Formula	Symmetry	System	Functional	Remark	Result	measured
triclinic Ga8Al2As3PSb6	P1	-	PBE	-	ρ_calc 4.921 g cm⁻³; mean NN distance 2.544 Å; a-axis lattice constant 7.337 Å; b-axis length 8.496 Å; c lattice constant 9.477 Å; mean separation ⟨d⟩ between arsenic and its 4 closest neighbors 2.526 Å	-
tetragonal SnSi2(110) slab	I4/mmm	11.8 Å film	vdW-DF-cx	-	E_surf 0.79 J m⁻²	-
1T-SnS2	-	-	HSE06+D3(BJ)	-	calculated largest energy gap near the Fermi level 2.310 eV; calculated highest occupied to lowest unoccupied eigenvalue gap 2.310 eV	band gap = 2.1 eV (n-type)
orthorhombic Ba3Al2Si2(010) slab	Immm	5.0 Å film	r2SCAN	doubtful: it includes the strain energy of another functional's geometry	E_surf 0.65 J m⁻²	-
hexagonal NbMoN2(11-20) slab	P-6m2	8.9 Å film	PET-OMAD-S (machine-learned potential)	-	E_surf 1.89 J m⁻²	-
rhombohedral Sc2InAl2N5	R3m	-	PET-OMat-S (machine-learned potential)	-	C44 109.8 GPa; ν (Hill average) 0.248	-
tetragonal SrPbHfTiO6	I-4	-	PBE	doubtful	conduction-band effective mass 0.88 m_e	-
L10 NiZn	P4/mmm	(110) surface, 5.8 Å film	LDA	-	E_vac − E_F 4.81 eV	-
orthorhombic Pd2GeSi(100) slab	Pmn2_1	5.2 Å film	PBE	-	E_vac − E_F 4.49 eV	-
trigonal WNbSe2Te2	P3m1	neutral vacant Te site (VTe) (next to 3 Nb), 24-atom cell, from the pure elements	PBE+D3(BJ)	-	formation enthalpy 1.98 eV	-
monoclinic PbGe5	P2_1	-	HSEsol	doubtful: so small a gap may close between the k-points	calculated E_g 0.09 eV	-
GeSnO2	Cm	-	PBE	-	average volume per atom 17.1 Å3/atom	-
rhombohedral GaAlO3	R3c	-	PBEsol	-	average volume per atom 9.1 Å3/atom	-
monoclinic Ga4Al4P5As3	Cm	neutral antisite As on the P sublattice (AsP) (site 1 of 5), 32-atom cell	r2SCAN	-	average outward displacement of the defect's nearest neighbors 0.054 Å; largest host-atom relaxation distance 0.073 Å	-
orthorhombic Ga3PBi2	Imm2	-	PBE	-	density of states within about 0.2 eV of the Fermi energy 0.065 states/eV per atom	-
tetragonal YCuCoP2(100) slab	I-4m2	7.7 Å film	PBE	-	E_vac − E_F 3.82 eV	-